{"compound": "BiSbSe3", "space_group": "P21/m", "method": "HSE06", "remark": "doubtful", "hole effective mass (harmonic mean over directions) [m_e]": 0.415}
{"compound": "SrLa2SnO6", "space_group": "R3", "system": "+2% biaxial strain in the (0001) plane, other dimensions held", "method": "HSE06", "remark": "doubtful", "hole effective mass (harmonic mean over directions) [m_e]": 1.735}
{"compound": "BeRb4AsP", "space_group": "R3m", "method": "mTASK", "hole effective mass (harmonic mean over directions) [m_e]": 2.733}
{"compound": "Mg4SiGe3P2As6", "space_group": "P1", "method": "PBEsol", "hole effective mass (harmonic mean over directions) [m_e]": 0.201}
{"compound": "WTeO6", "space_group": "Cmmm", "system": "+1.6% biaxial strain in the (100) plane", "method": "r²SCAN", "remark": "doubtful", "hole effective mass (harmonic mean over directions) [m_e]": 1.676, "strain energy per atom [meV/atom]": 10.57}
{"compound": "BaSrZrTiO6", "space_group": "F-43m", "system": "+4.5% uniaxial strain along [001]", "method": "PBEsol", "remark": "doubtful", "hole effective mass (harmonic mean over directions) [m_e]": 1.252}
{"compound": "Na6AsPS8", "space_group": "Pm", "system": "+1% uniaxial strain along [001]", "method": "r²SCAN+rVV10", "remark": "doubtful", "hole effective mass (harmonic mean over directions) [m_e]": 4.839}
{"compound": "AuCa2O2Cl", "space_group": "R-3m", "system": "(0001) plane strained biaxially by +1%", "method": "HSE06", "remark": "doubtful: the k-points may have missed a band edge, or a crossing of bands", "hole effective mass (harmonic mean over directions) [m_e]": 0.847}
{"compound": "Li2GeO3", "space_group": "Imm2", "method": "r²SCAN+D3(BJ)-ATM", "hole effective mass (harmonic mean over directions) [m_e]": 2.193}
{"compound": "Bi2CuAgO2S2", "space_group": "P-4m2", "method": "WC", "hole effective mass (harmonic mean over directions) [m_e]": 0.526}
{"compound": "tin monoxide", "space_group": "Pmn21", "system": "shear strain of +4.5% between the [100] and [001] directions", "method": "rev-vdW-DF2", "hole effective mass (harmonic mean over directions) [m_e]": 0.885, "strain energy per atom [meV/atom]": 2.863, "shear stress τ [GPa]": 1.063}
{"compound": "SiH8", "space_group": "I-4m2", "system": "under 1 GPa", "method": "GLLB-SC", "hole effective mass (harmonic mean over directions) [m_e]": 2.809}
{"compound": "tin(II) bromide", "space_group": "Pnma", "system": "under uniaxial strain of -3% in the [001] direction", "method": "LDA", "remark": "doubtful", "hole effective mass (harmonic mean over directions) [m_e]": 0.565}
{"compound": "ZnAg2SiSe2Te2", "space_group": "C2", "system": "under uniaxial strain of +2% in the [100] direction", "method": "PBEsol", "remark": "doubtful: the gap is so narrow that the bands may be inverted", "hole effective mass (harmonic mean over directions) [m_e]": 0.304}
{"compound": "BeAs2", "space_group": "C2/c", "system": "at 16 GPa", "method": "TM", "hole effective mass (harmonic mean over directions) [m_e]": 0.172}
{"compound": "AlScLu2O6", "space_group": "C2/m", "system": "under uniaxial strain of +1.5% in the [010] direction", "method": "r²SCAN+D3(BJ)-ATM", "hole effective mass (harmonic mean over directions) [m_e]": 1.355}